{"formula": "8-formula-unit perovskite CaTiO3 cell containing 1 Bi and 1 Na in place of Ca atoms", "case": "lowest-energy configuration found, zero stress, space group Pm, pseudocubic axes with a ≤ b ≤ c", "xc": "r2SCAN+rVV10", "remark": "not checked against measurements", "a [Å]": 3.809, "b [Å]": 3.816, "c [Å]": 3.829, "formula-unit volume [Å3]": 55.63}
{"formula": "rock salt ZnO with Se on 8.33% of the anion sites", "case": "Zn48O44Se4 supercell, zero stress", "xc": "DFT (PBEsol)", "remark": "not checked against measurements", "lattice constant a [Å]": 4.422}
{"formula": "rock-salt AlN co-doped with 8.33 at.% B and 8.33 at.% Y (cation basis)", "case": "relaxed lattice parameters and positions (zero stress), one Al40B4Y4N48 SQS, no configurational averaging", "xc": "r2SCAN+rVV10", "remark": "not checked against measurements", "lattice constant a [Å]": 4.151}
{"formula": "layered hexagonal Al0.67Sc0.33N co-doped with 4.17 cat% Mg and 4.17 cat% Si, held flat", "case": "relaxed lattice parameters and positions (zero stress), one Al28Sc16Si2Mg2N48 SQS, no configurational averaging", "xc": "DFT-LDA", "remark": "not checked against measurements", "lattice constant a [Å]": 3.416, "lattice parameter c [Å]": 4.216}
{"formula": "ZrO2:(Sc,H) in the polar Pca2₁ phase, 3.12% cation-site Sc and 1.56% anion-site H", "case": "relaxed lattice parameters and positions (zero stress), one Zr31ScO63H SQS, no configurational averaging", "xc": "r2SCAN meta-GGA", "remark": "not checked against measurements", "lattice constant a [Å]": 5.280, "lattice parameter b [Å]": 5.070, "lattice parameter c [Å]": 5.098}
{"formula": "layered hexagonal (held flat) AlN with Ca on 8.33% of the cation sites and Zr on 8.33% of the cation sites", "case": "clamped to the wurtzite phase's (0001) plane at +2% biaxial strain, one quasi-random Al40Ca4Zr4N48 cell", "xc": "DFT (PBEsol)", "remark": "not checked against measurements", "lattice constant a [Å]": 3.278, "lattice parameter c [Å]": 4.439}
{"formula": "rock-salt AlN co-doped with 4.17 at.% Ga and 4.17 at.% La (cation basis)", "case": "relaxed lattice parameters and positions (zero stress), one Al44Ga2La2N48 SQS, no configurational averaging", "xc": "r2SCAN meta-GGA", "remark": "not checked against measurements", "lattice constant a [Å]": 4.130}
{"formula": "rs-GaN with 4.17 cation% Fe", "case": "relaxed lattice parameters and positions (zero stress), one Ga46Fe2N48 SQS, no configurational averaging", "xc": "r2SCAN meta-GGA", "remark": "not checked against measurements", "lattice constant a [Å]": 4.221}
{"formula": "rock salt GaN with Mg on 8.33% of the cation sites and Sn on 8.33% of the cation sites", "case": "stress-free, one quasi-random Ga40Mg4Sn4N48 cell", "xc": "r2SCAN+rVV10", "remark": "not checked against measurements", "lattice constant a [Å]": 4.255}
{"formula": "periodic anatase TiO2/SnO2 (100) heterostructure", "case": "2 and 2 cation planes in turn, stress-free, space group Pmna, the ideal anatase cell's axes", "xc": "DFT (PBEsol)", "remark": "not checked against measurements", "a [Å]": 3.850, "b [Å]": 3.922, "c [Å]": 9.995, "formula-unit volume [Å3]": 37.73}
{"formula": "layered hexagonal (held flat) GaN with Mg on 8.33% of the cation sites and Hf on 8.33% of the cation sites", "case": "clamped to the wurtzite phase's (0001) plane at +2% biaxial strain, one quasi-random Ga40Mg4Hf4N48 cell", "xc": "DFT-LDA", "remark": "not checked against measurements", "lattice constant a [Å]": 3.267, "lattice parameter c [Å]": 4.754}
{"formula": "h-BN-like ZnO with 8.33% Be substitution on the cation sublattice, layers constrained to be planar", "case": "wz (0001) in-plane lattice, ε∥ = -3%, 1 SQS, Zn44Be4O48", "xc": "DFT-LDA", "remark": "not checked against measurements", "lattice constant a [Å]": 3.047, "lattice parameter c [Å]": 5.653}
{"formula": "polar Pca2₁ ZrO2 containing Nd on 6.25% of cation sites together with compensating O-site vacancies on 1.56% of O sites", "case": "(001) film, -2% epitaxial strain, one Zr30Nd2O63 SQS supercell", "xc": "DFT (PBEsol)", "remark": "not checked against measurements", "lattice constant a [Å]": 5.173, "lattice parameter b [Å]": 4.972, "lattice parameter c [Å]": 5.182}
{"formula": "layered hexagonal AlN co-doped with 12.5 cat% Ga and 12.5 cat% Gd, held flat", "case": "relaxed lattice parameters and positions (zero stress), one Al36Ga6Gd6N48 SQS, no configurational averaging", "xc": "r2SCAN meta-GGA", "remark": "not checked against measurements", "lattice constant a [Å]": 3.393, "lattice parameter c [Å]": 4.385}
{"formula": "wz-Zn0.67Mg0.33O with Ge and compensating vacancies on 4.17% and 4.17% of the cation lattice sites, respectively", "case": "relaxed lattice parameters and positions (zero stress), one Zn28Mg16Ge2O48 SQS, no configurational averaging", "xc": "DFT (PBEsol)", "remark": "not checked against measurements", "lattice constant a [Å]": 3.254, "lattice parameter c [Å]": 5.150}
{"formula": "AlN, layered hexagonal, buckling suppressed by constraint, Zr dopant on 6.25% and compensating V_cation on 2.08% of cation sites", "case": "wz (0001) in-plane lattice, ε∥ = +1%, 1 SQS, Al44Zr3N48", "xc": "DFT (PBEsol)", "remark": "not checked against measurements", "lattice constant a [Å]": 3.189, "lattice parameter c [Å]": 4.382}
{"formula": "a (100) superlattice of rutile TiO2 and HfO2", "case": "7 and 1 cation planes in turn, stress-free, space group P2/m, the ideal rutile cell's axes", "xc": "r2SCAN+rVV10", "remark": "not checked against measurements; the rutile cell can't hold a distortion that may lower it", "a [Å]": 4.613, "b [Å]": 4.607, "c [Å]": 2.990, "formula-unit volume [Å3]": 31.77}
{"formula": "h-BN-like ZnO with 8.33% Cd substitution on the cation sublattice, layers constrained to be planar", "case": "wz (0001) in-plane lattice, ε∥ = 0%, 1 SQS, Zn44Cd4O48", "xc": "DFT-LDA", "remark": "not checked against measurements", "lattice constant a [Å]": 3.218, "lattice parameter c [Å]": 4.829}
{"formula": "layered hexagonal (held flat) Zn0.67Mg0.33O with Ce on 2.08% of the cation sites and compensating vacancies on 2.08% of the cation sites", "case": "stress-free, one quasi-random Zn30Mg16CeO48 cell", "xc": "DFT-LDA", "remark": "not checked against measurements", "lattice constant a [Å]": 3.409, "lattice parameter c [Å]": 4.302}
{"formula": "Ge2PtY", "sg": "No. 71", "case": "c > b > a", "xc": "r2SCAN meta-GGA", "a [Å]": 4.321, "b [Å]": 8.699, "c [Å]": 16.445}
{"formula": "perovskite BaTiO3 supercell of 8 formula units with 2 Ba replaced by Na and 1 O removed", "case": "lowest-energy configuration found, zero stress, space group Pm, pseudocubic axes with a ≤ b ≤ c", "xc": "r2SCAN+rVV10", "remark": "not checked against measurements", "a [Å]": 3.908, "b [Å]": 3.969, "c [Å]": 4.055, "formula-unit volume [Å3]": 62.90, "average cation–anion–cation bond angle between linked octahedra [°]": 170.5, "maximum deviation of the cell angles from 90° [°]": 0.2}
{"formula": "Si-doped polar orthorhombic Hf0.25Zr0.75O2 (Pca2₁) with Si on 6.25% of cation sites", "case": "relaxed lattice parameters and positions (zero stress), one Zr23Hf7Si2O64 SQS, no configurational averaging", "xc": "r2SCAN meta-GGA", "remark": "not checked against measurements; a more distorted form of the stress-free polar phase is lower", "lattice constant a [Å]": 5.319, "lattice parameter b [Å]": 5.030, "lattice parameter c [Å]": 5.061}
{"formula": "rutile-type TiO2 with 2 substitutional Sc on the Ti sublattice and 1 vacancy on the O sublattice per 8-formula-unit cell", "case": "most stable configuration found, (101)-oriented film pseudomorphic on RuO2, P1 symmetry, axes of the ideal rutile cell", "xc": "DFT (PBEsol)", "remark": "not checked against measurements; the film keeps a shear from its dopants' order", "a [Å]": 4.622, "b [Å]": 4.469, "c [Å]": 3.071}
{"formula": "layered hexagonal (held flat) GaN with Lu on 33.3% of the cation sites", "case": "clamped to the wurtzite phase's (0001) plane at +2% biaxial strain, one quasi-random Ga32Lu16N48 cell", "xc": "r2SCAN meta-GGA", "remark": "not checked against measurements", "lattice constant a [Å]": 3.432, "lattice parameter c [Å]": 4.879}